Calculated properties

formula; space group; case; functional; remark; result
CrSnO2; P6_3/mmc, No. 194; parallel spin configuration; hybrid DFT (HSE06); -; "density of states within about 0.4 eV of the Fermi energy 0.073 states/eV per atom; electron spin polarization in an energy window around E_F 1.51 %; largest local magnetic moment (spin contribution) 2.912 μB"
Ta5Mn4Ir; P4/mmm, No. 123; under uniaxial strain of +2.4% in the [110] direction, other dimensions fixed; DFT (r2SCAN); -; "average nearest-neighbor distance 2.639 angstrom; shortest Ir–neighbor distance in the first coordination shell 2.783 angstrom; distance from Ir to its farthest first-shell neighbor 3.250 angstrom"
CrV2ZnN; P4/mmm; -; PBEsol+SOC; doubtful; largest local magnetic moment (spin contribution) 0.422 μB
W2C; P-31m, No. 162; uniaxially strained by +0.8% along [0001]; DFT-PBEsol; -; "density of states within about 0.2 eV of the Fermi energy 0.578 states/eV per atom; ΔE vs. the undeformed cell 0.842 meV/atom; uniaxial stress σ (positive in tension) 2.797 GPa"